DFT results

When a surface Zn atom (bonded to 3 O, and to Cl of the adsorbate; 1.6 Å below the adsorbate-free surface's top heavy atom; one of 2 alike) beside reacted MoO2Cl2 (split into ClMoO2 (on Ga and O) and Cl (on Zn)) on bare a-InGaZnO4 (θ = 0.86 nm⁻²) is calculated with r²SCAN ΔSCF on r²SCAN+rVV10 geometries (remark: its lab check passed, but had no case like this; one small patch, and a learned potential made the glass; other products may be lower), the core-level Zn 2p3/2 binding-energy shift (relative to the substrate's own line) is 0.23 eV, the initial-state part of the Zn 2p3/2 shift (relative to the substrate's own line) is 0.10 eV and the final-state (screening) part of the Zn 2p3/2 shift (relative to the substrate's own line) is 0.13 eV.

When a surface Zn atom (bonded to 2 F and O, and to Cl of the adsorbate; 1.4 Å below the adsorbate-free surface's top heavy atom) beside reacted HfCl4 (split into Cl3Hf (on F, O and Zn) and Cl (on Zn)) on fluorinated wurtzite ZnO(10-10), with 11.9 F per nm² (coverage 0.75 per nm²) is calculated with HSE06 ΔSCF on r²SCAN+rVV10 geometries (remark: its lab check passed, but had no case like this; the surface is metastable, as it has a lower form; other products may be lower), the core-level Zn 2p3/2 binding-energy shift (relative to the substrate's own line) is 1.27 eV.